Computed values

c-elemental silicon, (Bi_Si–Ga_Si) defect complex, charge 0, atom: Bi with 3 Si at 2.61 Å and 1 Ga at 2.67 Å, part of the defect | PBEsol ΔSCF on r2SCAN geometries (remark: such values missed their lab check, which had only other elements; one k-point can split like atoms by about 0.3 eV; the frozen core may make Bi's shifts too large) | Bi 4f XPS chemical shift vs. Bi on the Si site (q = +1): -0.56 eV
monoclinic HfO2 [P21/c], Bi on Hf's site, charge -1, atom: Bi with 7 O at 2.17 to 2.49 Å, part of the defect | r2SCAN ΔSCF (remark: such values missed their lab check, which had only other elements; the frozen core may make Bi's shifts too large; less sure, as charge may have moved towards the hole) | Bi 4f XPS chemical shift vs. Bi on the Hf site (q = +1): -1.50 eV | Bi 4f XPS shift due to final-state effects (referenced to bismuth substituting for hafnium in the +1 charge state): 0.30 eV
cassiterite (tin(IV) oxide), Bi_Sn defect, charge -1, atom: Bi with 6 O at 2.22 to 2.27 Å, part of the defect | PBEsol ΔSCF on r2SCAN geometries (remark: such values missed their lab check, which had only other elements; the frozen core may make Bi's shifts too large; less sure, as charge may have moved towards the hole) | Bi 4f XPS chemical shift vs. Bi on the Sn site (q = +1): -2.04 eV